## Ag5NaF6 (space group #12)
r²SCAN shifted to the HSE06 gap results
calculated absorption onset relative to the band gap: 1.15 eV
lowest photon energy with direct absorption coefficient α_dir ≥ 10 μm⁻¹: 3.61 eV
direct optical absorption coefficient α at λ = 589 nm: 0.43 per μm
ideal solar conversion efficiency of a 0.5 micron thick PV cell without phonon-assisted absorption: 11.9 %